With r2SCAN on r2SCAN+rVV10 geometries, we obtain for a Ru atom (in C14H17Ru; bonded to 10 C) of the adsorbed product of the step Ru(EtCp)2 → C14H17Ru* + H* (Ru(EtCp)2 dissociates at a C-H bond of an ethyl's CH3) on pristine ruthenium (0001) substrate (θ = 0.99 nm⁻²) (remark: the product may have lower forms) a net Bader charge of the ruthenium atom in the ground state of 0.61 e.

With r2SCAN on r2SCAN+rVV10 geometries, we obtain for a surface Ru atom (bonded to H, 6 Al and 4 Ru, and to C of the adsorbate; 0.1 Å above the adsorbate-free surface's top heavy atom; one of 2 alike) beside reacted GaMe3 (split into CH3Ga (on Ru), CH3 (on Ru) and CH3 (on Al and Ru)) on bare (110) face of RuAl (θ = 1.00 nm⁻²) (remark: other products may be lower) a net Bader charge of the ruthenium atom in the ground state of -1.56 e and a final-state partial charge on Ru from Bader analysis, including the charge of the core hole of -1.42 e.

Calculations on one Ru atom on free-standing pristine monolayer 1T-PtS2 (where it lands) with r2SCAN+rVV10 yield a Bader charge of Ru of 0.53 e, a m_Hirshfeld(Ru) of 1.48 μ_B, a total spin moment of the cell of 2 μ_B, a minimum Ru–S separation of 2.21 Å and a minimum Ru–Pt separation of 2.60 Å.

Calculations on a Ru atom (bonded to 6 C, and to 4 Mo of the surface) of intact adsorbed Ru(EtCp)2 on pristine molybdenum (110) substrate (θ = 0.89 nm⁻²) with r2SCAN on r2SCAN+rVV10 geometries (remark: partly dissociated, with a bond stretched by over 18%) yield a net Bader charge of the ruthenium atom in the ground state of 0.10 e, a final-state partial charge on Ru from Bader analysis, including the charge of the core hole of -0.19 e and a screening electrons gained by the adsorbate with the core hole (Bader count, which overstates charge transfer) of 1.02.